DFT results

hafnium(IV) carbide (HfC) (space group Fm-3m), Ca in solid solution, rich limits set by the pure elements or spontaneous vacancies, ignoring other compounds; PBEsol on r²SCAN geometries (remark: the same calculation in r2SCAN missed its lab check; this route is in doubt); equilibrium activation energy for diffusion by the Hf vacancy mechanism, relative to its most stable site (Hf-rich limit): 11.78 eV; equilibrium Ea for Hf-vacancy-assisted diffusion from the ground-state site, C-rich: 10.56 eV
hafnium diboride (HfB2) (space group P6/mmm), Li in solid solution, rich limits set by the pure elements or spontaneous vacancies, ignoring other compounds; PBEsol on r²SCAN geometries (remark: the same calculation in r2SCAN missed its lab check; may not be converged with the cell's size; this route is in doubt); equilibrium activation energy for diffusion by the Hf vacancy mechanism, relative to its most stable site (Hf-rich limit): 10.69 eV; equilibrium Ea for Hf-vacancy-assisted diffusion from the ground-state site, B-rich: 7.45 eV